{"formula": "Nb8Mo (010)", "sg": "Fmmm", "xc": "r2SCAN+rVV10", "vacuum work function [eV]": 3.7}
{"formula": "Ti3NbO8", "sg": "P2/m", "xc": "r2SCAN+rVV10", "remark": "the magnetic order is undecided", "net magnetization [Bohr magnetons per atom]": 0.0}
{"formula": "α-Li4Zn(PO4)2", "case": "temperature: 300", "xc": "Boltzmann equation in the hybrid HSE06", "phonon ⟨Γ/ω⟩ at room temperature (HSE06, BTE) [%]": 2.10, "off-diagonal share of the lattice thermal conductivity at room temperature in an HSE06 BTE calculation [%]": 8.00}
{"formula": "orthorhombic SmAlO3", "xc": "r2SCAN+rVV10", "maximum acousto-optic figure of merit M_2 for longitudinal waves [10⁻¹⁵ s³/kg]": 0.44, "max. Brillouin FOM (n⁷p²/ρv) [10⁻⁹ m² s/kg]": 40.4, "pressure coefficient of the mean refractive index [10⁻³ per GPa]": 0.99, "largest stress-optical coefficient [per TPa]": 2.55}
{"formula": "defect chalcopyrite HgIn2Te4", "sg": "I-4", "xc": "r2SCAN+rVV10", "ρ_calc [g/cm^3]": 6.35, "energy relative to competing phases [meV atom⁻¹]": -16, "cohesive energy [eV per atom]": 2.67, "measured": "density 6.3 g/cm³ (defect chalcopyrite (uncertain))"}
{"formula": "CaGeN", "sg": "P4/nmm", "xc": "HSE06", "calculated band gap E_g [eV]": 0.0}
{"formula": "NaInSe2", "sg": "R-3m", "xc": "r2SCAN+rVV10, without spin-orbit coupling, at 300 K", "electron effective mass for density of states calculations [m_e]": 0.80, "hole density-of-states effective mass [m_e]": 4.08}
{"formula": "PrRhIn4", "sg": "Cmcm", "xc": "r2SCAN+rVV10, with independent particles", "193 nm k value of the film": 2.17, "film n at 193 nm": 1.02}